Calculated properties

## gallium(III) telluride (Ga₂Te₃) (space group Imm2), electrons
HSE06+SOC results
Seebeck coefficient at 900 K (doping 1e+18 per cm³): -547 μV/K
Seebeck coefficient at 900 K (doping 1e+19 per cm³): -459 μV/K
Seebeck coefficient at 900 K (doping 1e+20 per cm³): -270 μV/K
Seebeck coefficient at 900 K (doping 1e+21 per cm³): -116 μV/K

## HfTi₂Ni₄As₄ (space group Pm), electrons
r2SCAN+SOC results
remark: The undoped crystal's own electrons and holes change the coefficient by 10 μV/K or more up to 10²¹ per cm³ at 300 K, up to 10²¹ at 600 K and up to 10²¹ at 900 K, and the second set's often at heavier doping and lower temperature too. Those values hang on the overlap, and on giving electrons and holes the same relaxation time. r2SCAN can close a real gap. HSE06 gives these bands no gap
Seebeck coefficient at 900 K (doping 1e+18 per cm³): -1 μV/K
Seebeck coefficient at 900 K (doping 1e+19 per cm³): -1 μV/K
Seebeck coefficient at 900 K (doping 1e+20 per cm³): -3 μV/K
Seebeck coefficient at 900 K (doping 1e+21 per cm³): -22 μV/K

## Sn₄SeS₃ (space group Pm), holes
HSE06+SOC results
Seebeck coefficient at 900 K (doping 1e+18 per cm³): 548 μV/K
Seebeck coefficient at 900 K (doping 1e+19 per cm³): 385 μV/K
Seebeck coefficient at 900 K (doping 1e+20 per cm³): 192 μV/K
Seebeck coefficient at 900 K (doping 1e+21 per cm³): 90 μV/K

## Mg₂SnS₄ (space group Pnma), electrons
r2SCAN+SOC results
Seebeck coefficient at 900 K (doping 1e+18 per cm³): -698 μV/K
Seebeck coefficient at 900 K (doping 1e+19 per cm³): -500 μV/K
Seebeck coefficient at 900 K (doping 1e+20 per cm³): -302 μV/K
Seebeck coefficient at 900 K (doping 1e+21 per cm³): -110 μV/K